Calculated properties

Mg5Cd2In5 (space group C2/m) by r2SCAN -> mass per unit volume 5.57 g/cm³, E_hull (compound itself excluded from the hull) 30 meV atom⁻¹, cohesive energy (E_coh) 1.97 eV/atom, Fermi-level density of states 0.37 per eV per atom
CdGaON (space group Pca21), Na on Cd's site by r2SCAN, against HSE06's band edges -> acceptor level above the VBM 0.87 eV, ionization energy of the deepest defect level, measured from the nearer band edge 0.78 eV, peak emission energy Eem of the defect 0.27 eV, classical barrier for nonradiative carrier capture 0.04 eV
Cu2BeSnTe4(110) surface (space group I-4) by the study of adsorption in HSE06+D4 (starting from r2SCAN+rVV10's structures) -> sulfur adsorption energy E_ads at the HSE06-D4 level -0.27 eV
Sc4CS2 (space group R-3m) by r2SCAN+rVV10 -> ΔHf -1.49 eV/atom
ordered Cd0.8Zn0.2Se(11-20) surface (space group R3m) by r2SCAN+rVV10 -> surface energy γ 0.45 J m-2
Hf2Nb2C3 (space group R-3m) by r2SCAN -> ΔHf -0.87 eV/atom
ScNiC2 (space group P4/nmm) by r2SCAN -> specific surface energy of the easiest face in its most favourable termination 1.06 J m-2, electron work function for the energetically most favorable surface orientation and termination 3.07 eV
Ca2BiCrO6 (space group Cmc2_1) by HSE06 -> calculated Eg (direct) 2.45 eV, calculated energy gap including spin-orbit interaction 2.46 eV
HgGa4P4Se (space group R3m) by HSE06 -> calculated band gap 1.63 eV
Hg2CdTe3 (space group Imm2) by r2SCAN+rVV10 -> ΔHf -0.28 eV/atom
WMoB(131) surface (space group Fmmm) by r2SCAN -> surface energy γ 3.26 J m-2
Ti10Ga3Sb3 (space group Fmm2) by r2SCAN -> ΔHf -0.59 eV/atom
Sr2CaWO6 (space group P2_1/c) by r2SCAN+rVV10 -> crystal elongation from the Wulff construction 1.02, flatness of the Wulff construction 1.01, relative area of the most exposed facet family in the Wulff construction 19 %, Wulff-shape surface energy Σγ_hkl A_hkl/ΣA_hkl 1.34 J m-2, 5 nm particle formation energy -2.970 eV/atom, Wulff crystal sphericity 0.96
AgCd2GaS4 (space group P2), (010) surface by r2SCAN -> surface energy γ 0.44 J m-2
Ag3NSeO3 (space group R3c) by HSE06 (remark: or more) -> min[E_CB2(k) − E_CB1(k)] for k near the CBM (HSE06) 3 eV
NdSbSe (space group Pnma) by r2SCAN -> crystal elongation from the Wulff construction 1, flatness of the Wulff construction 1.021, relative area of the most exposed facet family in the Wulff construction 36 %, Wulff-shape surface energy Σγ_hkl A_hkl/ΣA_hkl 0.60 J m-2, 5 nm particle formation energy -1.499 eV/atom, Wulff crystal sphericity 0.93